Simulation summary

1. gaseous TaOBr⁺, doublet, cation of: bromooxotantalum: ωB97X-D3(BJ) stockholder (Hirshfeld) charge on Ta 1.14 e, stockholder (Hirshfeld) charge on O -0.25 e, stockholder (Hirshfeld) charge on Br 0.11 e, Hirshfeld spin population on the Ta atom 1.01, Hirshfeld spin population on the O atom -0.02, Hirshfeld spin population on the Br atom 0.00
2. HfZrO4 (#7), interstitial tantalum, atomically ordered alloy, minimum-energy site along the migration pathway: HSE06 (remark: a rival form or path lies close; the supercell may bias an open shell's anisotropy; not checked against measurements) lowest of the three principal elastic dipole components, charge +2, Fermi level pinned to the VBM (positive = lattice dilation) 18.9 eV, intermediate principal value of the force dipole tensor (elastic dipole, positive for dilation of the crystal) in the +2 charge state, E_F at the valence band top 25.1 eV, highest principal component of the elastic dipole tensor, P_max (charge state +2, Fermi level at the valence band maximum, positive for expansion of the host) 29.2 eV
3. a 4-layer stack of WSe2 in AbA BcB CaC AcA stacking, sites lettered from the bottom, anions in capitals: r2SCAN+rVV10 interlayer distance between the facing atomic planes of layers 1 and 2 from the bottom 3.278 angstrom, interlayer distance between the facing atomic planes of layers 2 and 3 from the bottom 3.272 angstrom, interlayer distance between the facing atomic planes of layers 3 and 4 from the bottom 3.262 angstrom
4. diamond cubic Si (Fd-3m), C on Si's site next to Zn on Si's site, charge 0, spin 1, about C3v symmetry, nucleus: Si with 4 Si at 2.35 to 2.37 Å, 3.86 Å from the atom with the most spin, mean of 6 alike: r2SCAN on HSE06 geometries Voronoi spin population of the atom 0.035 electrons
5. coherently strained Fe on V(100): r2SCAN+rVV10 (remark: this method missed its lab check on wetting; the program warned about an electronic state; the slab's magnetism may be an artefact) energy per atom to add ML 2, referenced to strain-free bulk metal -0.08 eV, energy per atom to add ML 3, referenced to strain-free bulk metal -0.06 eV, energy per film atom to move the first monolayer from on top of the substrate to just below its top layer -0.09 eV
6. InGaZnO4 (R3m) with W on 11.1% of the In sites (1.4×10²¹ cm⁻³), crystal with Ga and Zn in separate layers, periodic array of neutral dopants, at the undoped r2SCAN lattice, site symmetry m: r2SCAN (remark: not checked against measurements; the cell's shape limits the site symmetry) interatomic distance from W averaged over its first nearest neighbors (1NN) 2.101 angstrom, smallest interatomic separation between W and its nearest neighbors (NN) 2.085 angstrom, maximum nearest-neighbor (NN) distance d_max of W 2.125 angstrom, magnitude of the W off-centring from the lattice site 0.01 angstrom, ⟨d_NN⟩ of the replaced atom in the pure host 2.188 angstrom
7. layered hexagonal phase of AlN with a boron cation fraction of 16.7%, constrained to stay flat, in-plane lattice fixed to that of wurtzite (0001) at +2% biaxial strain, one Al40B8N48 special quasirandom structure: HSE06 on r2SCAN+rVV10 geometries (remark: this method missed its lab check) computed band-gap energy (counting any defect levels) 4.7 eV
8. gas-phase reaction Si(OtBu)4 + H2S → Si(OtBu)3(SH) + tBuOH: transition-state theory on r2SCAN-D4//ωB97M-V (remark: not checked against measurements; the barrier from the reactants' complex may be much higher) log10 of the pseudo-first-order rate coefficient (s⁻¹) at 200 °C under 100 Pa of the co-reactant -16.4, log10 of the pseudo-first-order rate coefficient (s⁻¹) at 300 °C under 100 Pa of the co-reactant -13.2, log10 of the pseudo-first-order rate coefficient (s⁻¹) at 400 °C under 100 Pa of the co-reactant -10.9
9. atomic N adsorbate/Ir(111) system: rev-vdW-DF2 net charge of the adsorbed species by Bader analysis -0.75 e, change in work function due to adsorption of one adsorbate per 1.03 nm² 0.02 eV, highest harmonic vibrational frequency of the adsorbate 535 cm-1
10. hydroxylated monoclinic HfO2(-111), with 2.3 terminal OH and 2.3 bridging OH per nm², surface O atom (bonded to Hf, and to C of the adsorbate; level with the adsorbate-free surface's top heavy atom) beside intact adsorbed acetylacetone (enol), coverage 0.76 per nm²: PBEsol ΔSCF on r2SCAN+rVV10 geometries (remark: its lab check passed, but had no case like this; at best metastable, as a reacted form is lower; a bond of the surface opens) O 1s XPS binding energy referred to the vacuum level of the surface before adsorption and calibrated to a single measured peak 535.93 eV, E_B(O 1s) − E_B(substrate O 1s) 0.58 eV
11. Cl-covered Si(001)-2×1, neutral Pb atom on Si's site, 2.36 nm² cell: HSE06-D3(BJ)//r2SCAN+rVV10 (remark: r2SCAN+rVV10 missed its lab check) layer-9-to-layer-6 segregation energy, negative values favour segregation -0.02 eV
12. CoSi (#198), freestanding (100) thin film (t = 0.66 nm), film of 12 atomic layers, two mixed Co/Si surfaces cut 0.87 Å above the underlying Co/Si layer, top surface covered with an ordered fluorine adlayer of 5.2 atoms nm⁻²: RPBE on rescaled r2SCAN geometries (remark: not checked against measurements) adsorption energy per F atom relative to ½ F2 (negative = bound, no ZPE) -3.59 eV
13. amorphous InGaZnO4 of low density (4.75 g/cm³), O atom (neighbours Zn at 1.87 Å (which has 3 O), Zn at 1.95 Å (4 O), Ga at 2.04 Å (3 O); 2.96 Å from the defect) at an O vacancy (charge 0; the missing O was bonded to 1 In and 2 Ga; nearest metals Ga at 1.5 Å, In at 1.9 Å, Ga at 2.7 Å, Zn at 3.2 Å and Zn at 3.3 Å): r2SCAN (remark: such values missed their lab check; a learned potential made the glass) C_Q(¹⁷O) 3.22 MHz, quadrupolar asymmetry parameter η_Q 0.60
14. gaseous isopropanol (iPrOH), O atom (bonded to H and C), isolated molecular species: r2SCAN+rVV10 O–H bond length 0.96 angstrom, O–C bond length 1.43 angstrom
15. LiIrB (#70), crystal structure from r²SCAN, cell edges a, b, c in order of increasing length: r2SCAN + Boltzmann transport with a constant mean free path (remark: this method missed its lab check; the bands' parts of the mean Hall coefficient nearly cancel, so unequal scattering could change even its sign) effective carrier density derived from the magnitude of the averaged Hall coefficient at 295 K 1.54 ×10²² cm⁻³, Hall mobility at 295 K divided by the mean free path in nm 0.732 cm²/(V s)
16. 4H-SiC, silicon vacancy defect, energetically preferred configuration in each charge state: r2SCAN (remark: the spin is unsure; not checked against measurements) relaxation volume in charge state 0 3.3 Å³, biaxial strain coefficient of the formation energy, (001) plane, tensile strain positive, charge state q = 0 -85 meV/%, dE_f/dε for uniaxial stress ∥ [100] (ε > 0 in tension, q = 0, min. over orientations) -51 meV/%, highest slope of formation energy vs. tensile strain among defect orientations, uniaxial stress along [100], charge 0 -26 meV/%
17. a-Si3N4 surface bearing 4.3 NH2 groups and 4.3 NH groups per nm², bis(ethylcyclopentadienyl)ruthenium adsorbed on a full inhibitor layer of HCOOH (bound by HCOOH + NH2* → CHO2* + NH3; 4.3 per nm²), less one molecule per cell,, 1.16 nm² supercell: HSE06-D3(BJ)//r2SCAN+rVV10 (remark: not checked against measurements; crowded by its periodic images; one patch of a glass that a learned potential made; the slab has a lower form) molecular E_ads, negative for exothermic adsorption -1.11 eV
18. gas-phase ion-pair formation e⁻ + SiPh(OMe) → SiPh⁺ + OCH3⁻ + e⁻: r2SCAN-D4//ωB97X-D3(BJ) (remark: not checked against measurements) 0 K thermochemical threshold energy 9.68 eV
19. polar orthorhombic (Pca21) ZrO2 with Sc on 6.25% of the cation sites and compensating vacancies on 1.56% of the O sites, clamped to the polar phase's (001) plane at +2% biaxial strain, in its own lowest orientation, one quasi-random Zr30Sc2O63 cell: r2SCAN+rVV10 average effective coordination number of Sc 6.0, mean bond length around Sc 2.146 angstrom, average effective coordination number of Zr 6.5, mean bond length around Zr 2.150 angstrom, average effective coordination number of O 3.3, mean bond length around O 2.150 angstrom
20. Nb2N (#162), Cu_i migration: r2SCAN Bader charge of Cu in the lowest-energy configuration -0.84 e, Cu magnetic moment in the lowest-energy configuration 0.0 μB, relaxation volume in the lowest-energy state 10.9 Å³, shortest Cu–Nb interatomic distance in the most stable configuration 2.36 angstrom, shortest Cu–N interatomic distance in the most stable configuration 2.57 angstrom
21. SiO2/4H-SiC (polar faces, model 2), O atom (bonded to 2 Si at 1.63 Å with an angle of 128°; 5.2 Å into the amorphous SiO2 from the interface at the Si face (0001) of 4H-SiC) in a stack: PBEsol ΔSCF on HSE06 geometries (remark: atoms' shifts narrowly missed their lab check; one small model of the interface) E_B − ⟨E_B⟩ for O 1s (average taken inside the amorphous SiO2) 0.27 eV, O 1s BE shift due to initial-state effects, relative to the average BE inside the a-SiO2 layer 0.22 eV, final-state contribution to the O 1s core-level shift relative to the mean line inside the amorphous SiO2 0.05 eV
22. Cu2HfIn (Fm-3m): r2SCAN (remark: not checked against measurements) Fermi surface area (both spin channels included) 24.3 Å⁻², average Fermi velocity 8.00 ×10⁵ m/s, g(E_F), electronic density of states per atom at the Fermi level 0.302 states/(eV atom)
23. SiBr2 adsorbed on Si-terminated ZrSi2(021) (axes c < a < b): r2SCAN+rVV10//rev-vdW-DF2 (remark: the same calculation in rev-vdW-DF2 missed its lab check; some starts fell apart, so it may be short-lived) ΔE_ads (negative for stable adsorption) -2.77 eV, reaction energy to form it from the gases HBr, SiH4 and H2 -2.71 eV
24. cubic Laves phase Al2Lu (Fd-3m), averaged over orientations, single crystal with fully diffuse surfaces: r2SCAN + spin-orbit coupling + a Boltzmann size-effect model (remark: not checked against measurements; its bulk resistivity comes from a calculation that missed its lab check) thin-film resistivity at 295 K and 5 nm thickness 35.6 uOhm cm, thin-film resistivity at 295 K and 10 nm thickness 28.3 uOhm cm, thin-film resistivity at 295 K and 20 nm thickness 24.5 uOhm cm, thin-film resistivity at 295 K and 50 nm thickness 22.2 uOhm cm